Relaxed structures from a DFT study of these cases:
- an As vacancy with added 2 H near the interface of Al2O3 on Ga-terminated GaAs(001)
- an As vacancy near the interface of Al2O3 on Ga-terminated GaAs(001)

They can include metastable forms and reference structures, such as a clean host or a free molecule. Learned potentials proposed many of the starting structures, and made any amorphous part.

A periodic cell (Al56As47Ga56H4O95, charge +2, net moment 1 μB), relaxed in r2SCAN:
258
Lattice="11.3358 0 0 0 11.3358 0 -0.0466 0.1965 31.2178" pbc="T T T"
Ga 8.161 2.743 0.248
Ga 8.661 8.701 0.153
Ga 2.576 8.82 0.229
O 1.72 4.089 0.273
Ga 5.788 5.506 0.315
Ga 0.13 11.251 0.301
Ga 5.272 0.472 0.487
Ga 2.862 2.904 0.984
As 9.815 4.29 1.369
As 1.26 7.15 1.46
As 7.063 7.266 1.474
As 4.103 10.056 1.698
As 9.898 10.057 1.73
As 1.338 1.326 1.906
As 6.97 1.461 1.87
As 4.371 4.443 1.949
Ga 8.461 5.74 2.892
Ga 11.222 2.966 2.965
Ga 2.692 5.844 3.014
Ga 11.301 8.533 3.032
Ga 5.612 8.603 2.982
Ga 8.457 0.044 3.177
Ga 5.707 2.966 3.314
Ga 2.79 11.344 3.284
As 1.333 4.345 4.422
As 9.856 7.121 4.42
As 4.168 7.222 4.439
As 9.855 1.559 4.486
As 7.144 4.432 4.548
As 7.008 9.954 4.504
As 4.211 1.506 4.594
As 1.331 9.916 4.565
Ga 11.267 0.097 5.889
Ga 2.741 2.947 5.91
Ga 11.276 5.745 5.875
Ga 5.596 5.801 5.87
Ga 8.452 8.533 5.88
Ga 5.641 0.07 5.954
Ga 8.484 2.951 5.952
Ga 2.796 8.569 5.956
As 1.35 1.496 7.321
As 7.055 1.515 7.333
As 9.898 4.346 7.348
As 4.197 4.361 7.291
As 1.363 7.142 7.324
As 7.018 7.169 7.326
As 4.212 9.996 7.347
As 9.863 9.987 7.285
Ga 2.789 0.084 8.738
Ga 8.482 0.082 8.722
Ga 5.599 2.928 8.723
Ga 2.79 5.749 8.743
Ga 8.442 5.749 8.736
Ga 11.287 8.588 8.728
Ga 11.282 2.909 8.758
Ga 5.623 8.588 8.766
As 4.197 1.502 10.143
As 1.38 4.323 10.133
As 7.035 4.321 10.144
As 9.864 7.167 10.136
As 7.069 10.014 10.13
As 9.881 1.476 10.17
As 4.187 7.18 10.173
As 1.379 9.998 10.153
Ga 5.673 0.108 11.529
Ga 11.3 5.747 11.53
Ga 0.012 0.102 11.597
Ga 2.759 2.904 11.561
Ga 8.421 2.872 11.576
Ga 5.616 5.744 11.553
Ga 2.751 8.576 11.623
Ga 8.501 8.634 11.551
As 4.168 4.327 12.927
As 9.915 4.279 12.902
As 7.072 7.198 12.941
As 7.007 1.49 13.023
As 1.327 7.108 13.034
As 9.944 10.006 12.97
As 4.236 10.072 12.958
As 1.4 1.518 13.051
Ga 8.493 5.69 14.242
Ga 5.289 8.283 14.182
Ga 5.493 2.915 14.389
Ga 2.761 5.645 14.427
Ga 8.414 11.301 14.356
Ga 2.918 0.172 14.468
Ga 11.236 2.909 14.46
Ga 0.02 8.654 14.455
H 7.517 10.222 15.035
As 6.993 4.401 15.566
As 9.784 1.428 15.805
As 9.895 7.002 15.769
As 1.6 9.982 15.786
As 1.366 4.252 15.946
As 3.991 7.18 15.864
As 4.171 1.626 16.02
Ga 0.172 0.168 16.98
Ga 8.271 2.961 16.987
Ga 5.59 5.773 16.992
H 6.737 10.573 16.98
Ga 0.251 5.954 17.316
Ga 5.842 0.429 17.363
Ga 2.389 2.687 17.631
Ga 8.42 7.279 17.591
Ga 2.624 8.658 17.73
O 6.652 7.117 17.934
O 0.942 7.681 17.89
O 6.99 1.917 17.975
H 4.973 4.756 17.998
O 1.257 1.216 18.179
O 8.965 4.074 18.222
O 11.154 10.349 18.416
O 4.301 8.416 18.622
O 4.668 11.312 18.752
Al 11.155 8.656 18.867
O 2.843 3.861 19.014
O 0.006 5.174 18.954
O 9.533 7.797 18.981
O 2.292 9.969 19.237
Al 5.791 7.635 19.55
Al 10.046 3.973 19.616
Al 1.086 11.293 19.563
Al 7.37 2.336 19.656
Al 4.011 9.76 19.815
O 6.369 3.789 20.112
Al 4.354 4.045 20.128
Al 5.092 0.783 20.206
O 9.063 2.358 20.151
Al 1.388 4.791 20.155
O 4.902 6.06 20.214
O 0.308 3.199 20.318
O 1.884 6.643 20.316
O 6.815 0.751 20.368
O 7.331 6.919 20.384
O 6.058 9.334 20.388
O 0.001 8.641 20.643
Al 8.882 7.655 20.682
O 10.845 11.329 20.712
O 4.317 2.254 20.791
Al 7.229 5.21 20.827
O 9.049 4.944 20.858
O 1.822 0.898 20.995
Al 3.466 6.707 21.067
O 8.731 9.361 21.102
O 3.86 8.446 21.164
Al 7.308 10.476 21.199
Al 9.692 1.2 21.265
O 3.053 4.674 21.288
O 4.207 10.998 21.26
Al 0.58 7.099 21.454
Al 0.864 2.237 21.64
Al 10.385 9.864 21.596
O 0.316 5.305 21.674
Al 3.304 1.223 21.914
O 9.89 7.133 22.102
O 8.55 0.277 22.164
Al 4.983 9.3 22.297
Al 9.999 5.251 22.416
O 6.754 5.226 22.534
O 10.716 1.894 22.555
O 2.155 2.725 22.803
O 6.458 10.338 22.829
O 3.536 6.562 22.932
O 6.03 7.883 23.032
Al 2.972 4.492 23.05
O 1.042 7.687 23.066
O 6.664 2.119 23.252
O 9.006 3.86 23.304
Al 5.382 6.197 23.344
O 10.755 9.732 23.316
O 3.972 0.852 23.511
Al 7.217 3.805 23.517
O 4.625 4.379 23.622
O 3.708 9.398 23.644
Al 7.66 0.344 23.733
Al 2.635 7.913 23.843
Al 10.641 7.603 23.863
Al 9.829 2.456 23.985
O 10.64 5.807 24.049
Al 7.141 8.844 24.099
O 1.476 0.692 24.279
Al 5.342 1.62 24.29
O 8.255 10.18 24.527
Al 0.369 10.672 24.49
Al 3.068 10.892 24.506
Al 1.532 2.562 24.626
O 2.023 4.427 24.567
O 8.766 7.8 24.691
O 8.756 1.387 24.819
O 11.149 3.07 24.946
O 5.289 6.291 25.093
O 1.748 9.698 25.061
O 6.427 0.487 25.202
O 6.811 4.22 25.16
Al 5.002 4.456 25.422
Al 10.861 4.782 25.419
O 4.691 2.65 25.533
O 2.308 7.176 25.504
Al 9.467 9.389 25.516
O 11.006 8.179 25.587
O 6.117 8.955 25.627
O 10.588 10.787 25.834
Al 2.234 5.449 26.036
O 3.986 11.393 25.974
O 9.383 5.124 26.339
Al 1.318 8.462 26.269
Al 7.791 1.15 26.413
O 2.029 2.303 26.384
Al 5.85 7.336 26.359
Al 5.649 10.52 26.384
Al 8.954 7.093 26.513
Al 3.709 1.739 26.622
Al 7.6 4.566 26.717
O 3.746 4.856 26.658
O 0.618 5.213 26.753
O 7.333 6.5 26.83
O 7.927 2.78 27.031
O 8.855 8.907 27.102
O 4.603 7.225 27.593
Al 10.539 11.094 27.562
O 6.68 11.495 27.611
O 9.072 0.686 27.806
Al 0.865 2.298 27.787
O 6.046 4.518 27.8
O 2.091 9.007 27.783
O 4.839 9.827 27.863
O 0.705 0.553 28.027
O 10.674 3.157 27.993
O 9.948 6.914 27.999
Al 10.399 5.169 28.106
O 4.354 1.683 28.237
Al 4.505 5.53 28.27
Al 9.014 2.648 28.426
Al 3.752 8.53 28.409
O 11.008 9.694 28.503
O 8.629 4.507 28.754
Al 9.653 8.547 28.762
Al 4.829 11.31 28.777
Al 1.425 10.353 28.918
O 1.856 2.832 29.14
O 3.044 5.367 29.146
Al 7.692 11.455 29.215
Al 6.952 4.858 29.288
O 3.025 11.287 29.305
Al 3.138 1.716 29.547
O 0.101 5.342 29.587
O 5.693 6.042 29.727
O 8.426 9.842 29.712
Al 1.712 4.57 29.81
O 8.284 1.847 29.878
O 3.541 8.465 30.092
O 6.012 11.448 30.088
H 10.771 0.961 30.394
O 9.782 7.725 30.471
O 1.17 10.134 30.703
O 6.898 4.224 30.927
O 3.943 1.971 31.07
Ga 10.853 6.264 31.128

A periodic cell (Al56As47Ga56H4O95, charge +1), relaxed in r2SCAN:
258
Lattice="11.3358 0 0 0 11.3358 0 -0.0466 0.1965 31.2178" pbc="T T T"
Ga 8.651 8.697 0.156
Ga 2.559 8.817 0.237
Ga 8.155 2.737 0.254
O 1.723 4.086 0.253
Ga 5.78 5.497 0.328
Ga 0.117 11.251 0.309
Ga 5.26 0.467 0.49
Ga 2.852 2.902 0.987
As 9.806 4.283 1.375
As 1.25 7.143 1.466
As 7.054 7.26 1.476
As 4.095 10.049 1.699
As 9.886 10.052 1.732
As 1.328 1.325 1.907
As 6.961 1.452 1.868
As 4.361 4.435 1.957
Ga 8.452 5.732 2.903
Ga 11.213 2.957 2.979
Ga 2.685 5.838 3.027
Ga 11.289 8.526 3.039
Ga 5.601 8.597 2.99
Ga 8.445 0.038 3.186
Ga 5.698 2.957 3.322
Ga 2.779 11.339 3.287
As 1.324 4.337 4.434
As 9.845 7.113 4.43
As 9.843 1.553 4.497
As 4.159 7.217 4.451
As 6.997 9.947 4.512
As 4.202 1.496 4.6
As 7.133 4.425 4.556
As 1.319 9.912 4.571
Ga 11.258 0.088 5.893
Ga 2.734 2.936 5.916
Ga 11.269 5.737 5.882
Ga 5.588 5.791 5.876
Ga 8.44 8.526 5.885
Ga 5.628 0.063 5.96
Ga 8.474 2.947 5.959
Ga 2.783 8.565 5.96
As 1.339 1.489 7.332
As 7.044 1.51 7.343
As 4.188 4.352 7.302
As 1.352 7.138 7.336
As 7.006 7.163 7.337
As 9.853 9.979 7.294
As 9.888 4.344 7.362
As 4.198 9.992 7.36
Ga 2.775 0.075 8.744
Ga 8.473 0.075 8.719
Ga 5.587 2.918 8.726
Ga 2.783 5.743 8.742
Ga 8.436 5.751 8.74
Ga 11.276 8.581 8.732
Ga 11.27 2.9 8.759
Ga 5.61 8.581 8.767
As 1.366 4.321 10.136
As 7.029 4.317 10.146
As 7.056 10.011 10.134
As 4.181 1.495 10.158
As 9.872 1.461 10.179
As 4.177 7.173 10.186
As 9.849 7.175 10.16
As 1.365 9.989 10.171
Ga 5.658 0.091 11.528
Ga 5.621 5.742 11.545
Ga 11.289 5.74 11.53
Ga -0.005 0.085 11.609
Ga 2.738 2.9 11.557
Ga 8.414 2.866 11.561
Ga 2.734 8.562 11.627
Ga 8.487 8.654 11.569
As 4.161 4.325 12.915
As 9.908 4.263 12.9
As 6.997 1.485 13.014
As 7.077 7.192 12.952
As 4.23 10.047 12.972
As 9.92 10.021 13.027
As 1.387 1.508 13.061
As 1.3 7.104 13.052
Ga 8.543 5.715 14.244
Ga 5.3 8.268 14.201
Ga 5.473 2.887 14.351
Ga 2.768 5.648 14.403
Ga 8.391 11.347 14.4
Ga 2.899 0.147 14.457
Ga 11.231 2.907 14.462
Ga 11.31 8.619 14.493
H 7.486 10.274 15.078
As 6.943 4.436 15.491
As 1.566 9.98 15.789
As 9.753 1.513 15.894
As 1.408 4.221 15.919
As 9.834 6.99 15.858
As 3.978 7.168 15.884
As 4.167 1.612 16.01
Ga 0.13 0.149 16.984
Ga 8.201 3.127 16.998
Ga 5.537 5.71 17.002
H 6.878 10.698 17.068
Ga 0.296 5.94 17.226
Ga 5.86 0.474 17.344
Ga 2.376 2.663 17.619
Ga 2.626 8.64 17.7
Ga 8.527 6.467 17.85
O 0.957 7.645 17.882
O 6.969 2.056 17.985
H 4.915 4.626 17.959
O 6.699 6.861 18.003
O 1.243 1.189 18.181
O 8.826 4.503 18.228
O 11.15 10.28 18.405
O 4.339 8.383 18.605
O 4.677 11.302 18.717
Al 11.101 8.57 18.83
O 0.019 5.121 18.876
O 2.799 3.847 19.022
O 9.575 7.561 19.04
O 2.326 9.951 19.215
Al 5.819 7.591 19.499
Al 1.091 11.25 19.534
Al 10.028 4.069 19.623
Al 7.308 2.352 19.682
Al 4.04 9.728 19.788
O 9.05 2.427 20.019
Al 4.33 4.05 20.107
Al 1.381 4.784 20.119
Al 5.065 0.773 20.174
O 6.35 3.8 20.159
O 4.903 6.033 20.217
O 6.793 0.76 20.339
O 0.269 3.211 20.324
O 1.888 6.636 20.294
O 7.312 6.94 20.445
O 6.046 9.332 20.371
O -0.005 8.65 20.617
Al 8.878 7.658 20.696
O 10.825 11.366 20.652
O 4.299 2.247 20.761
O 9.012 4.962 20.881
Al 7.179 5.234 20.866
O 1.81 0.876 20.986
O 8.738 9.385 21.042
Al 3.467 6.702 21.057
Al 9.677 1.253 21.179
O 3.851 8.44 21.158
Al 7.301 10.478 21.16
O 4.205 10.992 21.241
O 3.04 4.673 21.287
Al 0.589 7.121 21.422
Al 10.387 9.897 21.547
Al 0.853 2.224 21.615
O 0.268 5.342 21.615
Al 3.296 1.212 21.894
O 8.535 0.327 22.1
O 9.858 7.159 22.136
Al 4.983 9.302 22.274
Al 9.983 5.277 22.42
O 10.685 1.91 22.509
O 6.741 5.243 22.57
O 2.139 2.721 22.785
O 6.465 10.348 22.798
O 3.531 6.565 22.928
Al 2.968 4.483 23.044
O 1.039 7.694 23.043
O 6.019 7.892 23.036
O 6.653 2.134 23.243
O 8.994 3.873 23.305
O 10.762 9.77 23.265
Al 5.364 6.209 23.357
O 3.967 0.857 23.493
Al 7.207 3.814 23.533
O 4.614 4.381 23.632
O 3.708 9.405 23.628
Al 7.659 0.344 23.694
Al 10.639 7.604 23.843
Al 2.63 7.922 23.826
Al 9.818 2.455 23.955
O 10.651 5.808 24.042
Al 7.138 8.841 24.097
O 1.469 0.697 24.263
Al 5.336 1.619 24.282
O 8.265 10.177 24.486
Al 0.361 10.677 24.466
Al 3.064 10.895 24.488
Al 1.521 2.562 24.611
O 2.01 4.425 24.554
O 8.749 7.797 24.697
O 8.749 1.382 24.79
O 11.136 3.064 24.924
O 1.743 9.701 25.036
O 5.279 6.297 25.101
O 6.425 0.479 25.179
O 6.802 4.227 25.172
Al 4.997 4.456 25.432
Al 10.846 4.775 25.41
O 4.688 2.645 25.531
O 2.294 7.179 25.488
Al 9.459 9.389 25.506
O 11.001 8.197 25.555
O 6.118 8.96 25.626
O 10.583 10.787 25.817
Al 2.22 5.451 26.024
O 3.979 11.396 25.957
Al 1.31 8.471 26.249
O 9.37 5.129 26.325
Al 7.788 1.142 26.392
O 2.017 2.302 26.369
Al 5.843 7.343 26.364
Al 5.642 10.527 26.379
Al 8.936 7.095 26.508
Al 3.697 1.737 26.614
O 3.728 4.856 26.649
Al 7.594 4.564 26.733
O 0.605 5.208 26.739
O 7.32 6.504 26.843
O 7.916 2.771 27.013
O 8.849 8.914 27.092
Al 10.533 11.093 27.548
O 4.593 7.23 27.591
O 6.683 11.49 27.591
O 9.071 0.689 27.786
Al 0.852 2.3 27.775
O 6.019 4.515 27.791
O 2.077 9.014 27.765
O 4.821 9.832 27.852
O 0.695 0.554 28.015
O 10.658 3.158 27.979
O 9.941 6.92 27.984
Al 10.383 5.171 28.097
O 4.337 1.675 28.23
Al 4.48 5.535 28.267
Al 8.999 2.637 28.411
Al 3.733 8.533 28.401
O 10.997 9.694 28.492
O 8.594 4.508 28.717
Al 9.641 8.55 28.762
Al 4.798 11.303 28.784
Al 1.408 10.35 28.921
O 1.847 2.84 29.121
O 2.994 5.399 29.105
Al 7.675 11.451 29.208
Al 6.921 4.847 29.286
O 3.002 11.29 29.301
Al 3.12 1.72 29.544
O 0.072 5.335 29.583
O 5.653 6.018 29.731
O 8.415 9.841 29.703
Al 1.691 4.577 29.796
O 8.268 1.843 29.863
O 3.515 8.483 30.079
O 5.996 11.444 30.076
H 10.765 0.954 30.388
O 9.769 7.723 30.461
O 1.153 10.129 30.701
O 6.894 4.219 30.921
O 3.934 1.97 31.061
Ga 10.84 6.259 31.138

A periodic cell (Al56As47Ga56H4O95, charge +1), relaxed in r2SCAN:
258
Lattice="11.3358 0 0 0 11.3358 0 -0.0466 0.1965 31.2178" pbc="T T T"
Ga 8.654 8.692 0.159
Ga 2.564 8.812 0.231
Ga 8.158 2.732 0.257
O 1.727 4.084 0.264
Ga 5.784 5.492 0.332
Ga 0.12 11.244 0.308
Ga 5.265 0.462 0.489
Ga 2.86 2.895 0.984
As 9.814 4.277 1.371
As 1.259 7.137 1.464
As 7.064 7.251 1.477
As 4.103 10.04 1.693
As 9.893 10.044 1.733
As 1.337 1.315 1.901
As 6.968 1.442 1.869
As 4.369 4.425 1.958
Ga 8.462 5.722 2.897
Ga 11.223 2.95 2.966
Ga 2.692 5.827 3.02
Ga 11.298 8.518 3.034
Ga 5.61 8.587 2.981
Ga 8.452 0.026 3.183
Ga 5.708 2.946 3.318
Ga 2.788 11.329 3.278
As 1.334 4.325 4.426
As 9.857 7.101 4.423
As 4.172 7.204 4.439
As 9.857 1.541 4.485
As 7.146 4.411 4.549
As 7.004 9.931 4.506
As 4.211 1.483 4.593
As 1.331 9.901 4.562
Ga 5.635 0.045 5.948
Ga 11.271 0.077 5.878
Ga 2.746 2.924 5.904
Ga 8.489 2.929 5.943
Ga 11.28 5.725 5.87
Ga 5.601 5.777 5.861
Ga 8.451 8.51 5.874
Ga 2.797 8.55 5.942
As 1.353 1.475 7.321
As 7.061 1.486 7.321
As 4.204 4.337 7.286
As 9.903 4.323 7.346
As 1.372 7.124 7.318
As 7.021 7.142 7.325
As 4.205 9.972 7.349
As 9.868 9.966 7.276
Ga 2.781 0.056 8.731
Ga 8.488 0.056 8.699
Ga 5.608 2.893 8.696
Ga 11.292 2.891 8.745
Ga 2.803 5.732 8.722
Ga 8.45 5.722 8.722
Ga 5.622 8.559 8.748
Ga 11.298 8.571 8.704
As 4.211 1.468 10.126
As 1.396 4.304 10.12
As 7.032 4.289 10.128
As 9.887 7.145 10.116
As 7.081 9.986 10.111
As 9.883 1.45 10.162
As 4.193 7.154 10.167
As 1.374 9.967 10.167
Ga 2.768 2.861 11.519
Ga 8.442 2.869 11.542
Ga -0.018 5.727 11.505
Ga 5.628 5.719 11.529
Ga 8.461 8.547 11.513
Ga 5.645 11.363 11.498
Ga 0.003 0.079 11.588
Ga 2.782 8.561 11.617
As 4.171 4.284 12.885
As 9.94 4.262 12.894
As 7.064 7.138 12.905
As 1.406 1.5 13.039
As 6.958 1.48 13
As 1.326 7.108 13.017
As 9.914 9.923 12.988
As 4.274 9.993 12.952
Ga 8.719 0.305 14.145
Ga 8.554 5.721 14.211
Ga 2.744 5.597 14.345
Ga 5.697 8.566 14.347
Ga 2.972 0.154 14.381
Ga 5.497 2.944 14.402
Ga 11.31 2.953 14.45
Ga 0.051 8.628 14.495
H 6.652 9.391 15.252
As 7.077 4.377 15.537
As 4.242 7.014 15.586
As 1.721 9.943 15.745
As 9.896 7.044 15.801
As 9.906 1.455 15.887
As 4.16 1.635 15.99
As 1.365 4.322 15.959
H 6.862 10.736 16.864
Ga 8.279 2.952 17.002
Ga 5.683 5.707 16.997
Ga 0.316 11.437 16.977
Ga 2.994 8.229 17.209
Ga 5.837 0.461 17.32
Ga 0.24 6.052 17.363
Ga 2.408 2.745 17.591
Ga 8.44 7.28 17.664
O 1.249 7.656 17.85
O 6.968 1.947 17.986
H 4.989 4.709 17.968
O 6.638 7.089 17.955
O 1.309 1.266 18.167
O 8.977 4.071 18.221
O 11.244 10.38 18.435
O 4.268 8.425 18.571
O 4.638 11.259 18.692
O 0.026 5.165 18.948
O 2.841 3.89 19.008
O 9.538 7.578 19.024
Al 0.715 8.9 19.021
O 2.119 9.988 19.466
Al 1.034 0.125 19.608
Al 10.039 3.988 19.618
Al 5.781 7.625 19.56
Al 7.343 2.333 19.675
Al 3.88 9.732 19.762
Al 5.069 0.735 20.149
O 6.359 3.797 20.13
Al 4.352 4.059 20.116
Al 1.384 4.784 20.145
O 9.036 2.363 20.164
O 4.852 6.045 20.18
O 6.789 0.728 20.343
O 0.285 3.192 20.313
O 1.84 6.648 20.336
O 6.053 9.32 20.401
O 7.281 6.919 20.45
Al 8.879 7.634 20.639
O 4.317 2.234 20.736
O 0.054 8.631 20.654
O 10.828 11.362 20.722
Al 7.229 5.207 20.85
O 9.037 4.928 20.879
O 1.795 0.99 21.024
Al 3.434 6.688 21.061
O 3.852 8.42 21.109
O 8.738 9.352 21.084
Al 7.311 10.461 21.186
O 4.16 10.985 21.212
Al 9.671 1.216 21.285
O 3.035 4.67 21.291
Al 0.52 7.07 21.476
Al 10.4 9.844 21.541
Al 0.842 2.311 21.69
O 0.311 5.261 21.702
Al 3.312 1.231 21.88
O 9.908 7.126 22.086
O 8.516 0.29 22.158
Al 4.976 9.294 22.234
Al 9.984 5.24 22.43
O 10.692 1.918 22.575
O 6.732 5.22 22.551
O 2.138 2.769 22.843
O 6.442 10.332 22.818
O 3.511 6.567 22.927
O 5.999 7.882 23.026
Al 2.938 4.522 23.064
O 1.018 7.664 23.081
O 6.643 2.126 23.252
O 8.983 3.864 23.328
Al 5.361 6.2 23.345
O 10.743 9.743 23.282
O 3.963 0.855 23.478
Al 7.198 3.806 23.531
O 4.594 4.39 23.628
O 3.686 9.403 23.591
Al 7.638 0.348 23.725
Al 2.61 7.926 23.839
Al 10.619 7.606 23.86
Al 9.809 2.465 24.01
O 10.612 5.81 24.058
Al 7.109 8.858 24.079
O 1.466 0.698 24.274
Al 5.319 1.622 24.283
O 8.233 10.185 24.523
Al 0.354 10.674 24.462
Al 3.055 10.893 24.47
Al 1.52 2.578 24.64
O 1.994 4.458 24.592
O 8.753 7.806 24.68
O 8.734 1.385 24.822
O 11.134 3.076 24.965
O 1.736 9.691 25.026
O 5.271 6.294 25.093
O 6.404 0.491 25.196
O 6.785 4.216 25.172
Al 4.979 4.459 25.422
Al 10.856 4.793 25.429
O 4.658 2.649 25.523
O 2.302 7.19 25.512
Al 9.447 9.393 25.506
O 10.989 8.185 25.581
O 6.096 8.958 25.618
O 10.58 10.786 25.818
O 3.966 11.391 25.946
Al 2.222 5.469 26.059
O 9.369 5.125 26.343
Al 1.3 8.475 26.257
Al 7.775 1.147 26.413
O 2.013 2.304 26.389
Al 5.838 7.34 26.354
Al 5.631 10.524 26.374
Al 8.941 7.097 26.508
Al 3.689 1.728 26.615
Al 7.585 4.568 26.725
O 3.735 4.861 26.665
O 0.602 5.229 26.77
O 7.319 6.503 26.823
O 7.912 2.778 27.032
O 8.841 8.912 27.095
Al 10.528 11.091 27.549
O 4.599 7.23 27.596
O 6.671 11.488 27.602
O 9.062 0.683 27.797
Al 0.849 2.298 27.792
O 6.033 4.52 27.806
O 2.075 9.019 27.769
O 4.815 9.833 27.849
O 0.69 0.552 28.023
O 10.66 3.156 27.996
O 9.928 6.919 27.998
Al 10.382 5.174 28.112
O 4.34 1.672 28.226
Al 4.494 5.536 28.277
Al 9 2.646 28.426
Al 3.732 8.533 28.398
O 10.993 9.694 28.494
O 8.611 4.507 28.752
Al 9.637 8.55 28.764
Al 4.81 11.304 28.781
Al 1.408 10.352 28.921
O 1.85 2.836 29.135
O 3.012 5.39 29.125
Al 7.68 11.448 29.212
Al 6.935 4.849 29.298
O 3.007 11.289 29.303
Al 3.128 1.716 29.545
O 0.084 5.34 29.592
O 5.671 6.027 29.74
O 8.414 9.836 29.709
Al 1.7 4.576 29.806
O 8.272 1.839 29.873
O 3.52 8.474 30.078
O 6.001 11.439 30.081
H 10.763 0.949 30.393
O 9.776 7.723 30.469
O 1.156 10.124 30.701
O 6.891 4.211 30.931
O 3.944 1.967 31.061
Ga 10.845 6.261 31.14
